m-hafnium dioxide, carbon–niobium complex (C_O–Nb_Hf), charge +2, spin 1/2, on the O site with 3 Hf at a mean 2.08 Å, about C1 symmetry, nucleus: O with 3 Hf at 2.05 to 2.11 Å, 2.8 Å from the atom with the most spin by r2SCAN on HSE06 geometries (remark: in a test radical the isotropic part was over 25% off the all-electron value) -> ¹⁷O isotropic hyperfine coupling constant -8.59 MHz, electron–nuclear dipolar coupling constant T for ¹⁷O (A∥ = A_iso + 2T) -3.18 MHz
monoclinic zirconium oxide, magnesium–vacancy complex (Mg_Zr–V_O), charge +1, spin 1/2, on the O site with 3 Zr at a mean 2.09 Å, about C1 symmetry, nucleus: O with 2 Zr at 2.01 to 2.12 Å and 1 Mg at 2.12 Å, 2.57 Å from the atom with the most spin by PBEsol on HSE06 geometries (remark: this charge is never the stable one) -> ¹⁷O isotropic hyperfine coupling constant -15.3 MHz, electron–nuclear dipolar coupling constant T for ¹⁷O (A∥ = A_iso + 2T) -20.3 MHz, oxygen-17 quadrupole coupling constant (QCC) 2.02 MHz, spin-up minus spin-down electron count in the atom's Voronoi cell 0.131 electrons
theta-aluminium oxide (C2/m, monoclinic), nitrogen–vacancy complex (N_O–V_Al), charge +3, spin 1/2, on the Al site with 4 O at a mean 1.77 Å and the O site with 3 Al at a mean 1.83 Å, about Cs symmetry, nucleus: O with 3 Al at 1.78 to 1.86 Å, 3.75 Å from the atom with the most spin by PBEsol on HSE06 geometries -> ¹⁷O isotropic hyperfine coupling constant -7.06 MHz, electron–nuclear dipolar coupling constant T for ¹⁷O (A∥ = A_iso + 2T) -2.15 MHz, oxygen-17 quadrupole coupling constant (QCC) 3.40 MHz, spin-up minus spin-down electron count in the atom's Voronoi cell 0.013 electrons
ordered Hf0.5Zr0.5O2 (Pc, monoclinic), gold incorporated on the hafnium sublattice, polar orthorhombic phase, Hf and Zr in alternate (001) planes, charge -2, spin 1/2, about C1 symmetry, nucleus: O with 2 Zr at 2.13 to 2.19 Å, 1 Hf at 2.20 Å and 1 Au at 2.22 Å, 2.22 Å from the atom with the most spin by HSE06 hybrid DFT -> ¹⁷O isotropic hyperfine coupling constant -62.3 MHz, electron–nuclear dipolar coupling constant T for ¹⁷O (A∥ = A_iso + 2T) -14.4 MHz, oxygen-17 quadrupole coupling constant (QCC) -2.04 MHz, asymmetry of the EFG tensor 0.67, spin-up minus spin-down electron count in the atom's Voronoi cell 0.088 electrons, s-projected spin magnetization within the atom's PAW sphere 0.008 electrons